Computed values

formula  space group  functional  remark  result
film of hexagonal Ti(10-10) on chalcopyrite AgGaTe2(110)  -  r2SCAN+rVV10  this method failed a lab check: work of separation  work of interfacial separation 2.49 J m-2
K on InGaAs2(001)  -  r²SCAN  -  interfacial energy γ -0.424 J m-2
orthorhombic SrSnO3(010)/cubic ZnSe(100) interface, coincidence cell 2  -  r2SCAN+rVV10 with HSE06 band edges  -  valence band lineup (SrSnO3 measured from ZnSe) -0.996 eV; conduction band lineup (SrSnO3 measured from ZnSe) 0.236 eV
CdTe–CdSeTe (Te content 43.75%) heterointerface grown on CdTe(001)  -  HSE06 + spin-orbit coupling  -  conduction band lineup (CdSe0.5625Te0.4375 measured from CdTe) -0.411 eV; valence band lineup (CdTe measured from CdSe0.5625Te0.4375) 0.177 eV; computed band gap of CdTe 1.27 eV; computed band gap of CdSe0.5625Te0.4375 1.03 eV
Pnma YAlO3(100) on Fd-3m C(110), fit 2  -  r2SCAN+rVV10  -  minimum distance across the interface d_min 1.41 Å
LuTc2SiC  Immm  r2SCAN+rVV10 with HSE06's edges  -  electron Schottky barrier in contact with GaN(10−10) from r2SCAN+rVV10 using HSE06 band edges 1.46 eV; hole Schottky barrier in contact with GaN(10−10) from r2SCAN+rVV10 using HSE06 band edges 1.78 eV
In0.5Ga0.5As/In0.0625Al0.5Ga0.4375As on AlAs(001)  -  HSE06 + spin-orbit coupling  -  conduction band lineup (In0.0625Al0.5Ga0.4375As measured from In0.5Ga0.5As) 0.705 eV; valence band lineup (In0.5Ga0.5As measured from In0.0625Al0.5Ga0.4375As) 0.429 eV; computed band gap of In0.5Ga0.5As 0.767 eV; computed band gap of In0.0625Al0.5Ga0.4375As 1.90 eV
cubic KBr(100)/orthorhombic Ag3PS4(100) interface  -  r2SCAN+rVV10 with HSE06 band edges  -  valence band lineup (KBr measured from Ag3PS4) -1.40 eV; conduction band lineup (KBr measured from Ag3PS4) 1.82 eV